DFT results

[r2SCAN] monoclinic CdMgS3SeZn2 in Cm: average electronic part of the relative permittivity = 5.212, polarization-averaged long-wavelength refractive index = 2.283